Task: estimate the r2SCAN+rVV10 result for one NH3 molecule in amorphous SiO2 of ordinary density, built by bond switching (at one cell's lowest site, centred 2.28 Å from the nearest atom of the undisturbed glass, closest contact N to Si 2.01 Å, at rest) (remark: the glass is a bond-switching model).
Answer: harmonic wavenumber ν̃ of the highest-frequency guest mode in a rigid glass matrix 3530 cm^-1, harmonic vibrational frequency of the guest's 2nd highest mode with the glass atoms frozen 3500 cm^-1, harmonic vibrational frequency of the guest's 3rd highest mode with the glass atoms frozen 3410 cm^-1, 4th highest harmonic frequency of the guest (host atoms fixed) 1630 cm^-1, 5th highest harmonic frequency of the guest (host atoms fixed) 1610 cm^-1 and 6th highest harmonic frequency of the guest (host atoms fixed) 1320 cm^-1